Simulation summary

When RbW3 (Fm-3m) is calculated with DFT (PBEsol), the elastic Debye temperature is 233.7 K and the density of states within about 0.4 eV of the Fermi level is 0.845 states/eV per atom.

When V (Im-3m) is calculated with DFT-LDA, the density of states within about 0.4 eV of the Fermi level is 1.596 states/eV per atom.

We ran DFT (PBEsol) on InP and found that its mean electron mass is 0.05 electron masses. Experimentally, it has an electron mass of 0.078 m_e (298 K).

We ran DFT (PBEsol) on trigonal GaBPSb (P3m1) (-3% axial strain in the [0001] direction) and found that its lattice constant a is 3.753 Å, its lattice constant c is 6.075 Å, its density is 5.228 g/cm³, its mean distance to the nearest neighbour is 2.130 Å, its shortest distance from B to its first shell of neighbours is 1.958 Å and its longest distance from B to its first shell of neighbours is 1.958 Å.